rock-salt AlAs [Fm-3m], (001) surface, 13.1 Å film; DFT-PBEsol; density of states within about 0.2 eV of the Fermi level: 0.406 states/eV per atom
Sc2AlB5N8 [Cm]; DFT-PBEsol; mean electron mass: 0.90 electron masses
VSe [P6_3/mmc]; WC (remark: not the ground state); density of states within about 0.4 eV of the Fermi level: 0.968 states/eV per atom; spin polarisation near the Fermi level: 44.31 %; largest spin moment on one atom: 1.720 μB
MoSi2-type Ti2Zn [I4/mmm]; MACE-MPA-0 (machine-learned potential) (remark: doubtful: it relaxed to a cell whose proportions differ from the given one's by over 8%); volume: 16.2 Å³ per atom